Calculated properties

According to HSE06@PBE, ordered InSe0.5S0.5 in P-6m2 has a calculated minimum vertical band gap of 1.121 eV.
At the LAK level, AlB3N2P2 in R3m (at 6 GPa) shows a conduction-band effective mass of 0.43 m0.
At the DFT (PBE) level, Ti2P2As3I3 in Cm (+1.5% uniaxial strain along [010]) shows a density of states N(E) averaged over approximately EF ± 0.2 eV of 0.437 states/eV per atom.
According to DFT (PBEsol), GeSi5 in P2/m (at 1 GPa) (remark: doubtful) has a conduction-band effective mass of 0.26 m0.
According to DFT (PBE), LiCuZrS3 in Cmcm (+2.25% biaxial strain in the (001) plane, other dimensions held) has a mean distance to the closest neighbouring atom of 2.431 Å, a shortest S–neighbor distance in the first coordination shell of 2.280 Å and a largest S–ligand distance in the first coordination shell of 2.339 Å.
At the DFT (PBE) level, Sr2FeVO6 in P4/mmm shows a total magnetic moment per atom of 0.3 μ_B/atom.
At the DFT-LDA level, Al7As6Sb in I-4m2 shows a formation energy from the elements of -0.4 eV per atom.
At the CHGNet 0.3.0 (machine-learned potential) level, rutile-type nickelous fluoride (+1% biaxial strain in the (001) plane) shows an elastic strain energy of 0.611 meV/atom and an avg. in-plane stress (+ = tension) of 0.883 GPa.